With transition-state theory on HSE06-D3(BJ)//r2SCAN+rVV10, we obtain for methanethiol adsorbed on methylated amorphous SiO2 as a model for SiOCH, with 2.8 Si–CH3 nm⁻² and 1.4 OH nm⁻² (1.45 nm² surface unit cell) (remark: not checked against measurements; one patch of a glass that a learned potential made; the slab may have a lower form) an Arrhenius activation energy for molecular desorption (250 °C) of 0.52 eV, a lg(k_des/s⁻¹), molecular desorption, T = 150 °C of 9.4, a lg(k_des/s⁻¹), molecular desorption, T = 250 °C of 10.6, a lg(k_des/s⁻¹), molecular desorption, T = 350 °C of 11.4 and a lg(k_des/s⁻¹), molecular desorption, T = 450 °C of 11.9.

With transition-state theory on r2SCAN+rVV10, we obtain for MoO2Cl2 adsorbed on a full inhibitor layer of hexafluoroacetylacetone (enol) (bound by Hhfac + NH2* → C5HO2F6* + NH3; 1.7 per nm²), less one molecule per cell, on amorphous Si3N4 surface with 4.3 NH2 nm⁻² and 4.3 NH nm⁻² (1.16 nm² surface unit cell) (remark: not checked against measurements; one patch of a glass that a learned potential made; the slab has a lower form; with estimated vibrations) an Arrhenius activation energy for molecular desorption (400 °C) of 1.06 eV, a log10 of the prefactor of molecular desorption in s⁻¹ at 400 °C of 17.3, a lg(k_des/s⁻¹), molecular desorption, T = 250 °C of 7.1, a lg(k_des/s⁻¹), molecular desorption, T = 400 °C of 9.4 and a lg(k_des/s⁻¹), molecular desorption, T = 550 °C of 10.8.

Calculations on tetrakis(ethylmethylamido)hafnium adsorbed on a full inhibitor layer of trimethoxy(propyl)silane (bound by Si(nPr)(OMe)3 → SiC6H15O3* + ½ H2; 1.9 per nm²) on bare Ru(0001) (1.57 nm² cell) with transition-state theory on r2SCAN+rVV10 (remark: not checked against measurements; with estimated vibrations) yield an Arrhenius activation energy for molecular desorption (250 °C) of 0.79 eV, a log10 of the prefactor of molecular desorption in s⁻¹ at 250 °C of 20.4, a lg(k_des/s⁻¹), molecular desorption, T = 150 °C of 11.0 and a lg(k_des/s⁻¹), molecular desorption, T = 250 °C of 12.8.